Calculated properties

compound  system  functional  remark  result
gas-phase release of a singly charged fluorine cation from CHF2CF2CHF2⁺ to form CHF2CFCHF2  parent molecule: 1,1,2,2,3,3-hexafluoropropane  ωB97M-V//ωB97X-D3(BJ)  not checked against measurements  dissociation energy at 0 K 11.02 eV
H_O (one H on an O site) in amorphous In-Ga-Zn oxide with In:Ga:Zn = 3:2:1  H bound to a pair of Zn atoms at distances of 1.71 and 1.76 Å, q = -1, no O closer to H than the one at 2.55 Å  r2SCAN  a learned potential made the glass; this method's wavenumbers just missed their lab check  highest harmonic wavenumber of H 1463 cm-1; Bader charge of H -0.47 e
peroxide defect (q = +2) formed by hole self-trapping in amorphous In-Zn oxide with In:Zn = 1:3  arithmetic mean over sites at the VB maximum  HSE06 (relaxed in HSE06)  a learned potential made the glass; not checked against measurements, and a related check on crystals missed  effective correlation energy U -0.59 eV
Y in place of Hf paired with a vacancy of O at the 180° domain wall on (100) in polar orthorhombic (Pca21) HfO2  with the tetragonal pattern kept and the polar layers in register, charge +1, defect at (0.5, 0, 0.5) and (0.25, -0.25, 0.75) of the non-polar parent's cell, 3-fold O site, one defect per 51 Å² of wall  HSE06 on r²SCAN+rVV10 geometries  not checked against measurements; the wall slides freely from some places; the fixed cell favours places midway through a step; uncorrected for its images' field, which can attract the wall  binding energy to the wall (positive if they attract) 0.450 eV
the reaction CH3N(CH)CH2CH(CH3)O* → CH3N(C)CH2CH(CH3)O* + H* on Ni(111)  -  rev-vdW-DF2  not checked against measurements  reaction energy (each species adsorbed separately) -0.79 eV
amorphous phase of In-Ga-Zn-O with 1:3:6 cation stoichiometry  O vacancy (charge +1; the missing O was bonded to 2 Ga and 1 Zn; nearest metals Ga at 1.1 Å, Ga at 2.1 Å, Zn at 2.4 Å, Zn at 3.1 Å and Zn at 3.6 Å)  LAK on r²SCAN geometries  not checked against measurements; a learned potential made the glass; this form is never the stable one in HSE06  standard deviation of the whole ESR pattern from In, Ga and H hyperfine splittings 46.9 mT; standard deviation of the whole ESR pattern from In, Ga and H hyperfine splittings (without the nucleus that adds most) 28.4 mT; participation ratio of the spin (as a share of a cell of about 150 atoms) 0.053
H2O2-mediated Ga–O bond scission in the Ga2O3 model cluster Ga(OH)F(H2O)-OGa(OH)2(H2O) in water without cleavage of the etchant's O–O bond  3 additional explicit waters, etchant concentration 1 mol L⁻¹, via initial coordination of the entering ligand to the metal, not the lowest route located  PBE0-D3(BJ)/SMD//B3LYP-D4  this method missed its lab check; the metal has fewer neighbors than in many solids, so may react far more easily than its film; the metal may hold too few waters; ωB97M-V's barriers on metals are below measured ones; forms with a further bridge, which can be much lower, were left out  Gibbs energy barrier at 25 °C (largest rise from the reactants or any minimum reached first) 35.4 kJ/mol
an O vacancy near the interface of amorphous HfO2 on amorphous InGaZnO4  6.7 Å into the amorphous InGaZnO4 from interface 2, total charge +1, reaction: H in the O vacancy → the vacancy + H on a nearby anion  HISS + transition-state theory with a kT/h prefactor  one path at one site in one model; not checked against measurements  log10 of the zero-point-corrected forward rate per second (at 125 °C) -9.3; log10 of the zero-point-corrected forward rate per second (at 400 °C) 0.0; log10 of the zero-point-corrected reverse rate per second (at 125 °C) 2.7; log10 of the zero-point-corrected reverse rate per second (at 400 °C) 7.1